First-principles data

Task: estimate the PBEsol, with HSE06's band energies result for monoclinic AlCdCuS$_{3}$ (Cm).
Answer: momentum relaxation time τ$_{m}$ of electrons 59 fs, abs(S) at n$_{e}$ = 10¹⁸ cm⁻³ (same model) 260 uV/K, n-type density-of-states effective mass from HSE06 bands 0.22 mₑ and product of the electron mobility and the 3/2 power of the relative DOS effective mass 46 cm²/Vs

Task: estimate the PBEsol, with HSE06's band energies result for trigonal Ir$_{2}$CaP$_{2}$ (P3$_{2}$21) (remark: not converged).
Answer: momentum relaxation time τ$_{m}$ of electrons 27 fs, μ$_{e}$ (best axis, full e–ph matrix elements) 53 cm²/Vs, τ$_{m}$ (holes) 34 fs, μ$_{h}$ along c (tetragonal, trigonal or hexagonal) 89 cm²/Vs, μ$_{p}$ along the axis of maximum hole mobility, from full matrix elements 89 cm²/Vs and μ$_{n}$ in the basal plane of a hexagonal, trigonal or tetragonal structure 53 cm²/Vs

Task: estimate the PBEsol, with HSE06's band energies result for tetragonal ZnCN$_{2}$ (I$\bar{4}$2d) (remark: not converged).
Answer: momentum relaxation time τ$_{m}$ of electrons 14 fs and product of the electron mobility and the 3/2 power of the relative DOS effective mass 22 cm²/Vs